r²SCAN+SOC gives rock-salt InSe [Fm-3m] an average volume per atom of 25.3 Å^3/atom. PBEsol gives Ti5Re3 [P4/mmm, tetragonal] a ΔEf of -0.31 eV/atom. r2SCAN gives CaLa2Se4 [Fd-3m] a calculated density of 4.359 g/cm^3, an average nearest-neighbour interatomic distance of 2.911 Å, a lattice parameter a of 12.45 Å and a mean distance between the calcium site and the 4 closest atoms of 2.868 Å. LDA (VWN) gives antiperovskite Co3AlC a N(E) within ~0.2 eV of EF of 0.511 states/eV per atom. r2SCAN predicts that SrIrZn2 [R3m, rhombohedral] (remark: without LO-TO splitting) has a highest-frequency Γ mode without LO–TO splitting of 227 cm⁻¹. HSE06 predicts that CaBeSe2 [I-42d, tetragonal] has a calculated minimum vertical band gap of 3.271 eV. HSE06 gives In2GaAlP3Sb [Cm, monoclinic] an average volume per atom of 25.0 Å^3/atom. PBE0 predicts that Zn2SSe [P63mc] has a calculated E_gap of 3.32 eV. HSE06 gives Ta2TiW3 [Cmmm, orthorhombic] a ΔEf of -0.01 eV/atom. r²SCAN+rVV10 predicts that TiN [P-6m2, hexagonal] (on the lattice of MoN) has a net magnetic moment μ of 0.43 μ_B/atom. HSE06 gives Y6Zn4AlGa [C2/m] an average volume per atom of 23.1 Å^3/atom. PBEsol predicts that TiSi2C3 [P63mc, hexagonal] has a C13 of 90.83 GPa, a C33 of 419.3 GPa, a C44 of 33.35 GPa, a ν (Hill average) of 0.319, a speed of sound (longitudinal, polycrystalline) of 9.437 km s⁻¹ and a polycrystalline transverse sound velocity of 4.868 km s⁻¹. LAK predicts that La2Rh3Ge [R-3m] (-4.5% biaxial strain in the (0001) plane, other dimensions held) has a N(E) within ~0.2 eV of EF of 0.454 states/eV per atom. PBEsol predicts that SrNiSiN [P4/nmm, tetragonal] (on the lattice of SrNiGeN) has an electrical resistivity at 300 K of 48.7 micro-ohm cm. PBEsol predicts that Hg2AlBiO6 [R3, rhombohedral] (remark: without LO-TO splitting) has a highest-frequency Γ mode without LO–TO splitting of 571 cm⁻¹. N12 gives CdSiP2 [I-42d] an average volume per atom of 20.5 Å^3/atom.